At the r2SCAN with HSE06 band edges level, the Se_Ga defect in zinc gallium selenide (ZnGa2Se4) [P-42m] (in the growth that favours it most) shows a defect formation enthalpy with the Fermi energy at midgap of 1.73 eV.

According to r2SCAN+rVV10 with HSE06 band edges, interstitial Hf in 1T-HfSe2 [P-3m1] (in the growth that favours it most) (remark: further charges may be stable) has a defect formation enthalpy with the Fermi energy at midgap of -0.56 eV.

According to r2SCAN+rVV10 with HSE06 band edges, the Co_Mg defect in ordered KMgAs0.5P0.5 [P4mm] (in the growth that favours it most) has a defect formation enthalpy with the Fermi energy at midgap of 1.11 eV.

According to r2SCAN+rVV10 with HSE06 band edges, Bi vacancy in BiO(IO3) [Pca21] (in equilibrium with the phases into which the crystal would decompose) has a defect formation enthalpy with the Fermi energy at midgap of 2.01 eV.